DFT results

Q: What does r²SCAN give for CaMg₂I₆ (P3̄1m, #162)?
A: The average volume per atom is 37 Å3/atom.

Task: estimate the r²SCAN result for Ca₃LaNi₂Co₂N₄ (P4̄, #81).
Answer: ρ 5.00 g/cm³, energy relative to competing phases 34 meV per atom, cohesive energy (E_coh) 4.79 eV/atom and density of states at the Fermi level 0.37 per eV per atom

Task: estimate the diffusion Monte Carlo on cohesion (with LDA's fixed nodes) result for BeB₂C₂ (Cc, #9).
Answer: DMC cohesive energy 6.29 eV/atom

Q: What does diffusion Monte Carlo on cohesion (with LDA's fixed nodes, against r2SCAN) give for ClO2F (P212121)?
A: The ΔE_coh (DMC − DFT) is -0.28 eV/atom.